* LaIr2Zn2 (I4/mmm): MACE-MPA-0 (machine-learned potential) bulk modulus K 110 GPa
* NbVCN (P-6m2, No. 187): PBEsol bulk modulus K 309 GPa
* LaRhP (P-6m2): PET-OMAD-S (machine-learned potential) bulk modulus K 112 GPa
* PbSn3Te2Se2 (Cmmm, No. 65): PBEsol bulk modulus K 50 GPa
* GaAl2BN4 (P3m1, No. 156): PET-OMAD-S (machine-learned potential) bulk modulus K 214 GPa
* Ti2IrRhSb2 (P-4m2): PBEsol bulk modulus K 165 GPa
* HfNbVN3 (P312, No. 149): PBEsol bulk modulus K 292 GPa
* CdMgZnSSe2 (Cc): PET-MAD-S 1.6+D3(BJ) (machine-learned potential) bulk modulus K 58 GPa
* BaPdGeSi2 (I4mm): SevenNet-l3i5 (machine-learned potential) bulk modulus K 70 GPa
* Ba2Mg2SiGe (Pmc21): MACE-MPA-0 (machine-learned potential) bulk modulus K 35 GPa
* Ca4AsSe2Cl (I4/mmm, No. 139): PBE0 bulk modulus K 44 GPa
* Mg2AsH (R-3m): PET-MAD-S 1.6+D3(BJ) (machine-learned potential) bulk modulus K 45 GPa